First-principles data

## rubidium aluminate (RbAlO2) (Fd-3m, No. 227), -1.6% biaxial strain in the (111) plane
DFT-PBEsol results
remark: doubtful
mh* (harmonic average over directions): 1.633 m₀

## Zn4VN4 (P-43m, No. 215)
WC results
net magnetic moment μ: 0.10 μB per atom